DFT results

amorphous InGaZnO₄, O atom (bonded to 2 In and 1 Zn; 3.13 Å from the defect) at an O vacancy holding one H (charge -1; as H on metal; the missing O was bonded to 1 Ga and 3 Zn; nearest metals Zn at 1.8 Å, Zn at 1.9 Å, Zn at 2.0 Å, Ga at 3.0 Å and In at 3.3 Å)
functional: LAK on r2SCAN geometries
remark: such values missed their lab check; a learned potential made the glass; it may ionize in a larger cell; metals trap two of the electrons, and in HSE06 such forms are almost never as stable as charge +1
nuclear quadrupole coupling constant C_Q of ¹⁷O: 4.03 MHz